{"compound": "a-InGaZnO4 with OH coverage of 6.9 nm⁻²", "system": "Cl atom (bonded to B) of intact adsorbed BCl3, adsorbate coverage of 0.86 per nm²", "method": "HSE06 ΔSCF on r2SCAN+rVV10 geometries", "remark": "not checked against measurements; one small patch, and a learned potential made the glass; the surface is metastable, as it has a lower form; a bond of the surface opens", "Cl 2p3/2 BE shift (reference: Cl attached to B in BCl3 vapor) [eV]": -2.79}
{"compound": "amorphous SiO2 with 4.1×10¹⁴ OH/cm²", "system": "Mo(CO)6 adsorbed on a full inhibitor layer of CF3COOH (bound by CF3COOH + OH* → C2O2F3* + H2O; 3.4 per nm²), 1.45 nm² of surface per supercell", "method": "r2SCAN+rVV10", "remark": "one patch of a glass that a learned potential made; the slab has a lower form", "shortest O–C distance between the molecule and an inhibitor (O in the molecule, C in the inhibitor) [Å]": 2.99, "vertical position of the precursor's Mo atom relative to the topmost non-hydrogen atom of the unperturbed layer, positive above [Å]": 0.1, "sum of the Bader net atomic charges over the adsorbed molecule [e]": 0.01}